{"formula": "cluster of 3 copper atoms on the (100) face of silicon (2×1 reconstruction), with one NH2 and one H coadsorbed on every dimer and all NH2 lined up on one side of the row", "case": "no reaction with the surface", "xc": "rev-vdW-DF2", "remark": "the same calculation in r2SCAN+rVV10 missed its lab check; may include a change of the surface itself; an atom lies within the surface; rests on an intact structure that is metastable against reacting with the surface; the flat form may be barely stable, or a saddle", "energy of the heaped or upright form less the flat-lying form [eV]": 0.28}
{"formula": "GaN(10-10)-supported Ir_5 cluster (bare support)", "case": "no reaction with the surface", "xc": "rev-vdW-DF2", "remark": "the same calculation in r2SCAN+rVV10 missed its lab check; a larger cell may hold a lower, longer shape", "energy of the heaped or upright form less the flat-lying form [eV]": 0.12}
{"formula": "a 6-atom Rh cluster on bare θ-TaN(0001), ending in Ta", "case": "unreacted with the surface", "xc": "GGA-PBEsol", "remark": "the same calculation in r2SCAN+rVV10 missed its lab check; a larger cell may hold a lower, longer shape", "energy of the heaped or upright form less the flat-lying form [eV]": 3.99}
{"formula": "6-atom Cu cluster on bare Si0.5Ge0.5(100), with buckled dimers (p(2×2))", "case": "no reaction with the surface", "xc": "HSE06+D3(BJ)//r²SCAN+rVV10", "remark": "the same calculation in r2SCAN+rVV10 missed its lab check; an atom lies within the surface", "energy of the heaped or upright form less the flat-lying form [eV]": 0.33}
{"formula": "Pd_5 on clean α-Al2O3(0001)", "case": "no reaction with the surface", "xc": "GGA-PBEsol", "remark": "the same calculation in r2SCAN+rVV10 missed its lab check; the flat form isn't level", "energy of the heaped or upright form less the flat-lying form [eV]": -0.10}
{"formula": "Ir_5 cluster on TiN(111) with O at 100% of the next-layer N sites", "case": "no reaction with the surface", "xc": "r²SCAN+rVV10", "remark": "this method missed its lab check; rests on an intact structure that is metastable against reacting with the surface; an idealized termination", "energy of the heaped or upright form less the flat-lying form [eV]": -1.41}
{"formula": "2-atom Cu cluster supported on α-cristobalite SiO2(101) with a single-silanol density of 4.9 nm⁻²", "case": "no reaction with the surface", "xc": "GGA-PBEsol", "remark": "the same calculation in r2SCAN+rVV10 missed its lab check; may include a change of the surface itself", "energy of the heaped or upright form less the flat-lying form [eV]": -0.09}
{"formula": "Ni4 cluster adsorbed on monolayer WSe2", "case": "no reaction with the surface", "xc": "GGA-PBEsol", "remark": "the same calculation in r2SCAN+rVV10 missed its lab check; rests on an intact structure that is metastable against reacting with the surface; the flat form isn't level", "energy of the heaped or upright form less the flat-lying form [eV]": -1.19}
{"formula": "MgO(100)-supported Co_2 cluster (bare support)", "case": "no reaction with the surface", "xc": "rev-vdW-DF2", "remark": "the same calculation in r2SCAN+rVV10 missed its lab check", "energy of the heaped or upright form less the flat-lying form [eV]": 0.25}
{"formula": "Mo5 cluster adsorbed on monolayer MoS2", "case": "no reaction with the surface", "xc": "rev-vdW-DF2", "remark": "the same calculation in r2SCAN+rVV10 missed its lab check; rests on an intact structure that is metastable against reacting with the surface; the flat form isn't level", "energy of the heaped or upright form less the flat-lying form [eV]": -1.67}
{"formula": "Ru(0001)-supported In6 cluster", "case": "no reaction with the surface", "xc": "GGA-PBEsol", "remark": "the same calculation in r2SCAN+rVV10 missed its lab check; a larger cell may hold a lower, longer shape; the heaped form may be barely stable, or a saddle", "energy of the heaped or upright form less the flat-lying form [eV]": 1.33}
{"formula": "a 5-atom Ru cluster on Rh(111)", "case": "unreacted with the surface", "xc": "RPBE", "remark": "the same calculation in r2SCAN+rVV10 missed its lab check", "energy of the heaped or upright form less the flat-lying form [eV]": 0.18}
{"formula": "Pt(111)-supported Cu5 cluster", "case": "no reaction with the surface", "xc": "RPBE", "remark": "the same calculation in r2SCAN+rVV10 missed its lab check", "energy of the heaped or upright form less the flat-lying form [eV]": 0.61}
{"formula": "a 6-atom Ir cluster on β-Si3N4(10-10) with 4.5 NH2 and 4.5 NH per nm²", "case": "unreacted with the surface", "xc": "GGA-PBEsol", "remark": "the same calculation in r2SCAN+rVV10 missed its lab check; may include a change of the surface itself; an atom lies within the surface; the flat form isn't level", "energy of the heaped or upright form less the flat-lying form [eV]": -0.82}
{"formula": "Ir4 cluster adsorbed on monolayer MoTe2", "case": "no reaction with the surface", "xc": "rev-vdW-DF2", "remark": "the same calculation in r2SCAN+rVV10 missed its lab check; rests on an intact structure that is metastable against reacting with the surface; the flat form isn't level", "energy of the heaped or upright form less the flat-lying form [eV]": -1.05}
{"formula": "Cu(100)-supported Ti4 cluster", "case": "no reaction with the surface", "xc": "RPBE", "remark": "the same calculation in r2SCAN+rVV10 missed its lab check; its magnetic state differs between methods", "energy of the heaped or upright form less the flat-lying form [eV]": 0.90}
{"formula": "a 3-atom Pd cluster on W(110)", "case": "unreacted with the surface", "xc": "RPBE", "remark": "the same calculation in r2SCAN+rVV10 missed its lab check", "energy of the heaped or upright form less the flat-lying form [eV]": 2.37}
{"formula": "Mo_6/m-HfO2(-111) (clean surface)", "case": "no reaction with the surface", "xc": "rev-vdW-DF2", "remark": "the same calculation in r2SCAN+rVV10 missed its lab check", "energy of the heaped or upright form less the flat-lying form [eV]": -1.40}
{"formula": "1T-HfS2-monolayer-supported Ni4 cluster", "case": "no reaction with the surface", "xc": "HSE06+D3(BJ)//r²SCAN+rVV10", "remark": "the same calculation in r2SCAN+rVV10 missed its lab check", "energy of the heaped or upright form less the flat-lying form [eV]": 1.39}